otherwise H-passivated Si(001)-(2×1) surface, band of the umbrella of CH3 bonded to Si (one mode per cell) at the reacting site after the step SiH3CH3(g) → SiH2CH3* + H* (at the two atoms of one dimer (bare Ge and bare Ge)), 2.4 nm² cell by GGA-PBEsol (remark: not checked against measurements; the product may have lower forms; rough, from few k-points) -> IIR per cell (in-plane, x + y) 4.8 km/mol
hydroxyl-terminated monoclinic HfO2(-111) with 2.3 terminal and 2.3 bridged OH per nm², band of the O-H stretch of hydrogen-bonded OH bonded to two Hf (3 modes per cell) at the reacting site before the step O-H* + HfI4 → O-HfI3* + HI, 1.3 nm² cell by GGA-PBEsol (remark: not checked against measurements; rough, from few k-points) -> IIR per cell (in-plane, x + y) 7500 km/mol
amorphous SiO2 with a surface OH density of 4.1 nm⁻², band of the antisymmetric Si-O stretch of O bonded to two Si (one mode per cell) at the reacting site after the step O-H* + SiPh(OMe)3 → O-SiPh(OMe)2* + MeOH, 1.5 nm² cell by GGA-PBEsol (remark: not checked against measurements; one small patch, and a learned potential made the glass; the product may have lower forms; rough, from few k-points) -> IIR per cell (in-plane, x + y) 400 km/mol
H-covered Ge(001)-2×1, with its top layer of Si, band of the Si-H stretch of SiH2 bonded to two Ge (4 modes per cell) at the reacting site before the step H* + H* → H2(g) (with both atoms from the first of two neighbouring top atoms that aren't dimerised (SiH-H and SiH-H); each site atom also has an outer H), 2.6 nm² cell by GGA-PBEsol (remark: not checked against measurements; rough, from few k-points) -> IIR per cell (in-plane, x + y) 410 km/mol
surface-hydroxylated α-Al2O3(0001) with bridge-bonded OH at an areal density of 15.3 nm⁻², band of the O-H stretch of hydrogen-bonded OH bonded to two Al (the lower in wavenumber of 2 such; one mode per cell) at the reacting site after the step O-H* + SiMe3(NMe2) → O-SiMe3* + HNMe2, 1.4 nm² cell by r2SCAN+rVV10 (remark: not checked against measurements; the product may have lower forms) -> per-cell infrared absorption intensity for light polarized normal to the surface 0.0 km/mol
clean Ru(0001), band of the rock of CH3 bonded to O (mixed with the up-and-down vibration of H bonded to three Ru; 2 modes per cell) at the reacting site before the step OMe* + H* → MeOH (earlier: MeOH dissociates at a bond to H), 1.0 nm² cell by r2SCAN+rVV10 (remark: not checked against measurements) -> per-cell infrared absorption intensity for light polarized normal to the surface 0.0 km/mol
β-Si3N4(0001) surface terminated with 6.0 NH2 and 6.0 NH per nm², band of the N-H stretch of weakly hydrogen-bonded NH bonded to two Si (9 modes per cell), 1.5 nm² cell by GGA-PBEsol (remark: not checked against measurements) -> per-cell infrared absorption intensity for light polarized normal to the surface 170 km/mol
clean AlN(10-10), band of the Al-N stretch of NH bonded to Al and N (mixed with the skeletal bend at NH2 bonded to Al and N; one mode per cell) at the reacting site after the step N2H4(g) → N2H3* + H* (at two bonded surface atoms (bare Al and bare N)), 1.2 nm² cell by GGA-PBEsol (remark: not checked against measurements; the product may have lower forms) -> per-cell infrared absorption intensity for light polarized normal to the surface 5.0 km/mol
clean Si0.5Ge0.5(001)-2×1, band of the symmetric Si-H stretch of SiH3 bonded to Si (one mode per cell) at the reacting site after the step SiH4(g) → SiH3* + H* (at the two atoms of one dimer (bare Si and bare Si)), 2.5 nm² cell by GGA-PBEsol (remark: not checked against measurements; the product may have lower forms) -> per-cell infrared absorption intensity for light polarized normal to the surface 16 km/mol